First-principles data

Calculations on B(C)-B(Si) in 4H-silicon carbide in No. 186 (4H polytype, charge -1, spin 1/2, on the hexagonal site of Si and the quasi-cubic site of C, about Cs symmetry, nucleus: C with 1 B at 1.70 Å and 3 Si at 1.89 to 1.91 Å, 2.94 Å from the atom with the most spin) with PBEsol on HSE06 geometries yield an isotropic HFCC for ¹³C of 7.28 MHz, an axial component b of the carbon-13 hyperfine tensor (A∥ = a + 2b) of 4.62 MHz and an integrated spin magnetization in the atom's Voronoi volume of 0.044 electrons.